When the point defect Se_O in zincite (ZnO) (charge state q = 0) is calculated with GGA-PBEsol, the selenium–zinc distance for the 3 closest zinc neighbors is 2.31 Å, the Se–Zn stretching force constant for the 3 nearest Zn neighbors is 7.7 eV/Å², the separation between selenium and its 4th closest neighboring zinc atom is 2.34 Å and the Se–Zn stretching force constant for the 4th nearest Zn atom is 6.6 eV/Å².
When O-vacancy defect near the interface of an amorphous SiO₂ film on amorphous InGaZnO₄ (0.8 Å into the a-InGaZnO₄ from interface 1) is calculated with r²SCAN (remark: one site in one model; shallow levels aren't counted; a lower structure may be missing), the stable charge state q for any E_F in the a-InGaZnO₄ gap is 2 e.
When the reaction Si-C + HF → Si-F + H-C of one molecule with one Si-C bond in SiCO glass without hydrogen (carbon content 9 at.%, represented by Si₄₂C₁₀O₆₄) (scission of one typical 1.89 Å bond, first shell of attacked Si: 2 O + 2 C, of departing C: 4 Si, Si–C–Si angles involving this bond 82°, 112° and 120°) is calculated with r²SCAN+rVV10 (remark: not checked against measurements; the glass is a bond-switching model), the reactant complex energy with respect to the isolated molecule and the empty glass is -0.34 eV.
When Si(OH)₃–SnH₃ + H2O (aqueous Si–Sn cleavage, SiGeSn cluster model) (neat H₂O, 3 added explicit H₂O, associative route other than the lowest-lying one located) is calculated with ωB97M-V/C-PCM//B3LYP-D4 (remark: this method missed its lab check), the largest free energy barrier at 25 °C measured from the reactants or any preceding minimum is 62.0 kJ mol⁻¹.
When Ta substituting for Mo adjacent to V_Te in free-standing monolayer 2H-MoTe₂ is calculated with r²SCAN+rVV10+SOC (remark: such values missed their lab check), the ε(0/-) − E_v is 0.33 eV, the E_c − ε(0/-) is 0.71 eV, the vacuum-referenced (0/-1) charge transition level is -4.62 eV, the ε(-/2-) − E_v is 1.57 eV, the E_c − ε(-/2-) is -0.53 eV and the vacuum-referenced (-1/-2) charge transition level is -3.38 eV.
When atomic S adsorbed on hydroxylated α-Al2O3(0001), with 15.3 bridging OH per nm² (surface concentration 0.73E14 cm-2) is calculated with ωB97M-V//r²SCAN+rVV10 (remark: not checked against measurements), the electronic adsorption energy ΔE_ads, exothermic negative is -1.57 eV.
We ran LAK on r²SCAN geometries on an O atom (bonded to 2 In, 1 Ga and 1 Zn at 1.90 to 2.35 Å) in amorphous InGaZnO4 (cooled at 270 K/ps) (defect-free, quenched sample 5) (remark: such values missed their lab check; a learned potential made the glass) and found that its ¹⁷O quadrupolar coupling constant C_Q is 1.86 MHz.
We ran PBE0-D3(BJ)//ωB97X-D3(BJ) on the reactant complex (RC) for the ligand-exchange reaction TaBr₅ + AlH(CH₃)₂ → TaHBr₄ + Al(CH₃)₂Br in the gas phase (spin-zero state) (remark: not checked against measurements) and found that its enthalpy relative to the separated reactants at 298 K is -73.6 kJ mol⁻¹.